DFT results

Q: What does ωB97X-D3(BJ) give for a ligand-exchange intermediate for TiF4(g) + Ga(CH3)3(g) → Ti(CH3)F3(g) + Ga(CH3)2F(g) (singlet spin state, old bonds retained alongside the new)?
A: The distance between the Ti and F atoms whose bond is broken in the reaction is 1.98 angstrom, the MBO of the Ti–F bond that breaks in the reaction is 0.47, the distance between the Ga and C atoms whose bond is broken in the reaction is 2.24 angstrom, the MBO of the Ga–C bond that breaks in the reaction is 0.36, the distance between the Ti and C atoms that become bonded in the reaction is 2.23 angstrom and the Mayer bond order of the Ti–C bond formed in the reaction is 0.79.

Q: What does ωB97X-D3(BJ) give for the transition state for conversion of TiFI3 and HI into TiI4 and HF by homogeneous vapor-phase protonolysis (on the singlet surface)?
A: The r(Ti–F) for the bond being broken is 1.94 angstrom, the MBO(Ti–F) for the breaking bond is 0.58, the r(H–I) for the bond being broken is 1.80 angstrom, the MBO(H–I) for the breaking bond is 0.60, the length of the developing titanium–iodine bond is 2.91 angstrom and the MBO(Ti···I) for the bond being formed is 0.59.